DFT results

compound	space group	case	theory	remark	result
tetragonal AgAlSiS₄	I-4	-	r2SCAN	-	hole mass (harmonic mean over directions) 1.498 m_e
trigonal SrHfP₂O₈	P-3m1	-	r2SCAN	-	hole mass (harmonic mean over directions) 2.163 m_e
cubic ordered LiTa₀.₇₅Nb₀.₂₅O₃	Im-3m	-	PBEsol	doubtful	hole mass (harmonic mean over directions) 1.626 m_e
triclinic C₄H₂₀B₄Cl₂N₂O₆	P-1	at 3 GPa	HSE06+D3(BJ)	doubtful	hole mass (harmonic mean over directions) 4.671 m_e
Sr2AsBr	R-3m	on the lattice of Sr2AsCl	GLLB-SC	-	hole mass (harmonic mean over directions) 0.788 m_e
rhombohedral AlZn₂SbO₆	R3	on the lattice of ScZn2SbO6	r2SCAN	-	hole mass (harmonic mean over directions) 2.528 m_e
Ba2AgSbO6	I4/m	-1.2% uniaxial strain along [001]	revTPSS	doubtful	hole mass (harmonic mean over directions) 1.884 m_e
rhombohedral BiFeO3	R3c	+6.75% shear strain between [1-100] and [0001]	PBEsol	doubtful	hole mass (harmonic mean over directions) 1.812 m_e
C9H9ClN2O2	P-1	-	rVV10	-	hole mass (harmonic mean over directions) 2.873 m_e
orthorhombic lead hafnium oxide	Amm2	on the lattice of PbTiO3	r2SCAN	-	hole mass (harmonic mean over directions) 0.461 m_e
trigonal ordered Ga₀.₇₅Al₀.₂₅Se₀.₆₂₅S₀.₃₇₅	P3m1	-1.5% biaxial strain in the (0001) plane	rev-vdW-DF2	-	hole mass (harmonic mean over directions) 0.437 m_e; energy relative to the unstrained cell 4.303 meV/atom; mean in-plane stress, positive in tension -1.881 GPa
tetragonal lanthanum sulfofluoride	P4/nmm	+0.5% biaxial strain in the (001) plane	mBJ	-	hole mass (harmonic mean over directions) 1.283 m_e
C6H9N3S2	P21	+2.4% biaxial strain in the (001) plane	rVV10	doubtful	hole mass (harmonic mean over directions) 5.958 m_e
tetragonal scheelite lutetium orthoniobate	-	+1.6% biaxial strain in the (001) plane	HSE06	doubtful	hole mass (harmonic mean over directions) 2.086 m_e
orthorhombic Ge₂N₂O	Imm2	+2% biaxial strain in the (100) plane	r2SCAN+rVV10	-	hole mass (harmonic mean over directions) 1.323 m_e; energy relative to the unstrained cell 5.178 meV/atom; mean in-plane stress, positive in tension 3.468 GPa
monoclinic C₅H₁₃Cl₃N₂Cd	P2₁	on the lattice of C5H13Cl3N2Zn	LDA	-	hole mass (harmonic mean over directions) 2.807 m_e
trigonal InSnCrCl₆	P3	+4.5% shear strain between [1-100] and [11-20]	HSE06	doubtful	hole mass (harmonic mean over directions) 1.933 m_e
orthorhombic BaGa₂Se₄	Cccm	+1.5% biaxial strain in the (010) plane	LDA	-	hole mass (harmonic mean over directions) 0.557 m_e
Ge2AlTaO6	R-3	-	rev-vdW-DF2	-	hole mass (harmonic mean over directions) 0.630 m_e
rhombohedral HgAl₄Sb₄Te	R3m	-	r2SCAN	-	hole mass (harmonic mean over directions) 0.206 m_e
tetragonal BaTiSn₂O₆	P4mm	-	OFR2	doubtful: it relaxed to a cell whose proportions differ from the given one's by over 8%	hole mass (harmonic mean over directions) 0.677 m_e
MgGeO3	P21/m	at 3 GPa	r2SCAN+D3(BJ)	doubtful	hole mass (harmonic mean over directions) 4.165 m_e
rhombohedral ordered AlAs₀.₇₅Sb₀.₂₅	R3m	+2% uniaxial strain along [0001], other dimensions held	r2SCAN	-	hole mass (harmonic mean over directions) 0.272 m_e; energy relative to the unstrained cell 4.240 meV/atom; uniaxial stress, positive in tension 2.751 GPa
rhombohedral Ba₂SBr₂	R-3m	-	rev-vdW-DF2	-	hole mass (harmonic mean over directions) 1.112 m_e; shear modulus (Hill average) 8.78 GPa; Young's modulus (Hill average) 22.68 GPa; elastic constant C11 41.71 GPa; elastic constant C12 13.94 GPa
monoclinic AlNbO4	C2/m	+1.5% uniaxial strain along [010], other dimensions held	WC	doubtful	hole mass (harmonic mean over directions) 3.140 m_e
rhombohedral lutetium oxide fluoride	R-3m	-	r2SCAN	doubtful	hole mass (harmonic mean over directions) 1.645 m_e
rutile SnO2	P42/mnm	-	AM05	-	hole mass (harmonic mean over directions) 1.404 m_e
monoclinic ZrPtS₄	P2/m	-1% uniaxial strain along [001]	r2SCAN+D3(BJ)	-	hole mass (harmonic mean over directions) 0.627 m_e; energy relative to the unstrained cell 0.597 meV/atom; uniaxial stress, positive in tension -0.928 GPa
rhombohedral CsYCl₂Br₂	R3m	-	PBEsol	-	hole mass (harmonic mean over directions) 1.434 m_e
tetragonal Li₂MgSiS₄	I-4	-1% biaxial strain in the (001) plane	PBEsol	doubtful	hole mass (harmonic mean over directions) 1.443 m_e
monoclinic LaYTa₂O₈	C2	-	mBJ	-	hole mass (harmonic mean over directions) 2.352 m_e
tetragonal Zn₄O₃S	I-42m	+1.6% uniaxial strain along [110], other dimensions held	r2SCAN	-	hole mass (harmonic mean over directions) 0.481 m_e; energy relative to the unstrained cell 2.128 meV/atom; uniaxial stress, positive in tension 3.141 GPa